Simulation summary

cubic diamond (carbon), arsenic–vacancy pair (AsC–VC), charge 0, spin 1/2, about C2h symmetry, nucleus: C with 4 C at 1.54 to 1.56 Å, 1.54 Å from the atom with the most spin, mean of 4 alike by r2SCAN on HSE06 geometries → net spin within the atom's Voronoi cell 0.000 electrons